Calculated properties

- perovskite SrTiO3 with 2 Al substituting for Ti and 1 O vacancy per 8 formula units, lowest arrangement found, stress-free, space group Amm2, pseudocubic axes a ≤ b ≤ c: r²SCAN+rVV10 (remark: not checked against measurements; its symmetry isn't settled; omits the quantum motion that keeps real SrTiO3 non-polar; includes local shifts around the defects) mean polar displacement Δ_Ti along a 0.000 Å, average b-axis polar displacement of titanium atoms 0.000 Å, mean polar off-centring of titanium along the c axis 0.000 Å, formal-charge ionic polarization 0.1 μC cm⁻²
- Al-doped anatase TiO2 with 4 Al substituting for Ti and 2 oxygen vacancies per 12 formula units, single quasirandom supercell with P1 symmetry at zero stress, a ≤ b along the ideal anatase axes: r²SCAN+rVV10 (remark: not checked against measurements; an anion lies between two sites, so this means little; includes local shifts around the defects) mean polar displacement Δ_Ti along a 0.000 Å, average b-axis polar displacement of titanium atoms 0.138 Å, mean polar off-centring of titanium along the c axis 0.105 Å, formal-charge ionic polarization 24.1 μC cm⁻²
- perovskite SrTiO3:Al,F (1 Al_Ti + 1 F_O per 8 f.u.), most stable configuration found, fully relaxed, P1 symmetry, pseudocubic a ≤ b ≤ c: DFT-PBEsol (remark: not checked against measurements; its symmetry isn't settled; omits the quantum motion that keeps real SrTiO3 non-polar; includes local shifts around the defects) mean polar displacement Δ_Ti along a 0.007 Å, average b-axis polar displacement of titanium atoms 0.008 Å, mean polar off-centring of titanium along the c axis 0.087 Å
- Ruddlesden-Popper Sr3Ti2O7 with 1 La for Sr and 1 Sc for Ti in 2 formula units, lowest arrangement found, stress-free, space group P1, the ideal Ruddlesden-Popper cell's axes a ≤ b: r²SCAN+rVV10 (remark: not checked against measurements; includes local shifts around the defects) mean polar displacement Δ_Ti along a 0.002 Å, average b-axis polar displacement of titanium atoms 0.034 Å, mean polar off-centring of titanium along the c axis 0.081 Å